We ran DFT (r2SCAN) on P-Ti3AlC (remark: metallic, and in good metals electrons carry most of the heat) and found that its K/μ is 1.49, its longitudinal acoustic velocity is 8.57 km s⁻¹, its transverse sound velocity is 5.10 km s⁻¹, its v_m is 5.65 km s⁻¹, its θ_Debye is 690 K and its κ_ph,min is 1.8 W/(m K).